{"compound": "isolated neutral Y–Nb atom pair", "system": "lowest-energy state found, zero impact parameter, as a function of c.m. collision energy", "method": "scalar-relativistic PBE0", "remark": "not checked against measurements", "distance of closest approach (at 1 eV) [Å]": 1.849, "distance of closest approach (at 3 eV) [Å]": 1.758, "distance of closest approach (at 10 eV) [Å]": 1.602, "distance of closest approach (at 30 eV) [Å]": 1.405, "distance of closest approach (at 100 eV) [Å]": 1.148, "distance of closest approach (at 300 eV) [Å]": 0.907}
{"compound": "dissociative ionization of gas-phase NbO(NH₂)₂ by electron impact to give Nb(NH₂)₂⁺ + O + 2e⁻", "method": "PBE0-D3(BJ)//ωB97X-D3(BJ)", "remark": "not checked against measurements", "thermochemical threshold energy at 0 K [eV]": 13.92}
{"compound": "amorphous 1:4:1 indium-gallium-zinc oxide", "system": "O atom (bonded to 3 Ga; 3.56 Å from the defect) at an O vacancy holding one H (charge +1; as H on metal; the missing O was bonded to 3 Ga; nearest metals Ga at 1.8 Å, Ga at 2.0 Å, Ga at 2.1 Å, Ga at 2.8 Å and Ga at 3.4 Å)", "method": "r²SCAN", "remark": "such values missed their lab check; a learned potential made the glass", "quadrupole coupling C_Q of ¹⁷O [MHz]": 5.67, "field-gradient asymmetry η": 0.18}
{"compound": "the gas-phase dissociative ionization e⁻ + MoCl2(NMe2) → MoCl2 + NMe2⁺ + 2 e⁻", "method": "PBE0-D3(BJ)//ωB97X-D3(BJ)", "remark": "not checked against measurements; a ground state's spin is unsure; the ion is taken intact, though it has a lower isomer", "thermochemical threshold energy at 0 K [eV]": 12.01}
{"compound": "InLa₂Rh₂", "space_group": "P4/mbm, #127", "system": "at the r2SCAN equilibrium geometry", "method": "r2SCAN + Boltzmann transport with a constant mean free path", "remark": "this method missed its lab check", "ordinary weak-field Hall coefficient at 295 K (negative if electron-like) (field along a) [×10⁻¹⁰ m³/C]": -2.34, "ordinary weak-field Hall coefficient at 295 K (negative if electron-like) (field along c) [×10⁻¹⁰ m³/C]": -7.24, "ordinary weak-field Hall coefficient at 295 K (negative if electron-like) (averaged over directions) [×10⁻¹⁰ m³/C]": -3.98}
{"compound": "gaseous AuMe(CO)", "system": "name: carbonyl(methyl)gold", "method": "ωB97M-V//ωB97X-D3(BJ)", "C 2p share of the extra electron's orbital in the relaxed anion [%]": 61, "O 2p share of the extra electron's orbital in the relaxed anion [%]": 23, "share of the extra electron's orbital in the relaxed anion that lies outside the free atoms' occupied shells [%]": 7, "root-mean-square radius of the extra electron's orbital in the relaxed anion [Å]": 2.0}
{"compound": "fluorinated monoclinic HfO2(001), with 7.6 bridging F per nm²", "system": "recoil ejection of F from the surface, kick along the outward normal to the F atom, which has 2 F-Hf bonds to the surface and is outermost, 1.06 nm² cell at 0 K", "method": "r²SCAN", "mean length of its F-Hf bonds to the surface (before the kick) [Å]": 2.10, "Bader charge of the kicked F (before the kick) [e]": -0.73, "mean Bader charge of the Hf bonded to it (before the kick) [e]": 2.65}
{"compound": "4-layer stack of H-MoTe2 in AbA BaB AbA BaB stacking", "system": "registry given bottom first, anions in caps", "method": "LDA", "remark": "not checked against measurements; the LDA lacks long-range dispersion", "interlayer binding energy (per interface) [meV/Å²]": 15.56}
{"compound": "porous organosilicate glass (SiCOH) with two methyl groups to three Si (modelled as Si27C18O45H54)", "system": "one Cl2 molecule, at one cell's bottleneck, centred 3.03 Å from the nearest atom of the undisturbed glass, closest contact Cl to H 2.64 Å", "method": "rev-vdW-DF2 on r2SCAN+rVV10 geometries", "remark": "not checked against measurements; the glass is a bond-switching model; for the intact gas, which may also react with the glass; a lower path may be missing", "barrier to permeation (highest point of the easiest path through the glass, relative to the free gas) [eV]": -0.30, "barrier to diffusion (highest point of the easiest path through the glass, relative to the lowest site) [eV]": 0.12}
{"compound": "unsaturated bond on a Si atom bonded to three N atoms, close to the interface of Si₃N₄ on the polar faces of GaN", "system": "1.0 Å into the amorphous Si3N4 from interface 2, the N face, (000-1), of GaN against Si3N4, total charge 0, reaction: Si• + H2O → Si-OH + H", "method": "RPBE", "remark": "one path at one site in one model; the released atom ends up bonded, not free; no saddle lies above both ends; not checked against measurements", "forward barrier [eV]": 0.00}
{"compound": "gas-phase dissociative electron attachment e⁻ + Si(OH)(OEt) → Si(OH) + OEt⁻", "method": "r2SCAN-D4//ωB97X-D3(BJ)", "remark": "not checked against measurements", "thermochemical threshold energy at 0 K [eV]": 3.04}
{"compound": "amorphous SiO₂ bearing 2.1 trimethylsiloxy groups and 2.1 OH groups per nm²", "system": "etch step (*O)3Si(OH) + HF(g) → (*O)2SiF(OH) + *OH (HF breaking the Si-O back bond), scission of the 1.60 Å bond at the Si with starting Si-O bonds of 1.60, 1.61, 1.62 and 1.65 Å, in-plane cell area 1.45 nm²", "method": "r2SCAN+rVV10", "remark": "one patch of a glass that a learned potential made; one site of one small amorphous model", "highest occupied level of the slab (before the step, relative to vacuum) [eV]": -7.00, "lowest unoccupied level of the slab (before the step, relative to vacuum) [eV]": -1.40, "change in the cell's outward dipole (at the transition state, from the surface before the step) [e Å]": 0.00, "Hirshfeld charge of the reacting Si atom (at the transition state) [e]": 0.55}